Computed values

Si₀.₅Ge₀.₅(100) in which every dimer has its Si capped by OH and its Ge by H, on alternate sides of the row, etch step (*Ge)(*GeH)(*Si)Si(OH) + HF(g) + HF(g) → (*Ge)(*GeH)(*Si)SiF + HF(g) + H2O(g) (HF replacing OH, with a second HF as the proton's relay), four-coordinate silicon site, initial bond distances 1.66 Å to oxygen, 2.37 Å to silicon, 2.39 and 2.46 Å to germanium, 1.22 nm² cell | r²SCAN+rVV10 (remark: one random arrangement of the alloy) | new Si–F bond length in the product: 1.61 Å